Compound, Space group, System, Functional, Remark, Result
(110) tetragonal Ta₃W₅ surface, "P4/mmm, tetragonal", thickness t = 9.0 Å, PBEsol, -, surface energy γ 3.28 J/m²
trigonal RbCaVCl₆, "P312, trigonal", "neutral Ca self-interstitial, 27-atom supercell, elemental reference states", r2SCAN, doubtful: the reference from which the result counts may be unsound, formation energy -5.43 eV
CrPt6Ga, P4/mmm, "neutral Pt vacancy (next to 4 Cr and 8 Pt), 32-atom cell", PBEsol+DMFT, -, largest long-lived d-shell local moment in the paramagnetic state 3.402 μ_B; maximum instantaneous local moment of a d shell 3.677 μ_B
(112̄0) hexagonal KYO₂ surface, "P6₃/mmc, hexagonal", thickness t = 3.4 Å, HSE06, -, surface energy γ 0.85 J/m²
monoclinic Ga₄NAs₃, "Pm, monoclinic", -, r2SCAN, -, a-axis length 6.228 Å; unit-cell edge length b 3.796 Å; c lattice constant 6.594 Å
hexagonal Ba₃Sr₂Al₅Sn, "P6̄m2, hexagonal", "neutral antisite Ba on the Sr sublattice, 33-site supercell", HSE06, -, density of states N(E) averaged over approximately E_F ± 0.4 eV 0.331 states/eV per atom
Ga5P4Sb, I-4, "(100) surface, 4.4 Å film", r2SCAN, -, surface energy γ 1.29 J/m²
CdMn2Br6, P-31m, "sheet, 2 layers", r2SCAN+rVV10, -, m_e* 1.28 m₀